## RbLi2SbBr6 (space group R-3, rhombohedral), (0001) in-plane biaxial strain of +1.6%
vdW-DF-cx results
calculated band gap: 2.96 eV

## In2Ga3P4Sb (space group R3m)
HSE06 hybrid DFT results
calculated band gap: 0.30 eV

## TiWGe (space group I4mm, #107)
DFT (PBEsol) results
calculated band gap: 0.00 eV

## Ge$_{2}$Bi$_{2}$O$_{5}$ (space group P-3m1, #164)
HSE06 hybrid DFT results
calculated band gap: 0.00 eV

## Ba$_{4}$PI$_{4}$Br (space group C2/m, #12), +0.8% (100) biaxial strain
revPBE0 results
calculated band gap: 3.21 eV

## BaAgZn2 (space group Fm-3m)
r²SCAN+D3(BJ) results
calculated band gap: 0.00 eV

## In$_{5}$As$_{2}$Sb$_{3}$ (space group R3m, #160)
r²SCAN0 results
calculated band gap: 0.60 eV
experimental value: InAs0.4Sb0.6 (alloy, F-43m): optical gap 0.1 eV (298 K, approximate composition of gap minimum; may be raised by Moss-Burstein shift, optical absorption)

## chalcopyrite CuGaS2 (space group I-42d), -1.5% biaxial strain in the (001) plane
evGW0@PBEsol results
calculated band gap: 1.94 eV
experimental value: unstrained CuGaS2 (chalcopyrite, I-42d): band gap 2.4 eV (direct)

## TiS2Br2 (space group C2/m)
HSE12s+SOC results
calculated band gap: 2.05 eV

## Cd$_{3}$Zn$_{3}$S$_{2}$Se$_{4}$ (space group P3m1, #156)
DFT (PBEsol) results
calculated band gap: 0.72 eV

## BiSeO (space group I4/mmm, #139), pressurized to 6 GPa
r2SCAN meta-GGA results
calculated band gap: 0.58 eV

## HfSn$_{3}$S$_{3}$Se$_{5}$ (space group P3m1, #156), +1.5% strain applied along the [11-20] axis
HSE06+D3(BJ) results
calculated band gap: 1.07 eV

## CaLiIn$_{5}$ (space group P4/mmm, #123), lattice fixed to that of CaZnIn$_{5}$
HSE06 hybrid DFT results
calculated band gap: 0.00 eV

## Sb3AlNAs3 (space group Cm), on the lattice of In3AlNAs3
HSEsol results
calculated band gap: 0.00 eV

## In3AlSe6 (space group R3), on the lattice of In3AlS6
HSE06 hybrid DFT results
calculated band gap: 1.68 eV

## GeIBr$_{2}$ (space group C2/m, #12), pressurized to 4 GPa
RS-DDH results
calculated band gap: 3.38 eV